Computed values

RPBE run on ScAlN2 (space group P4/mmm), +1% uniaxial strain along [100] finished: volume per atom = 10.5 Å3/atom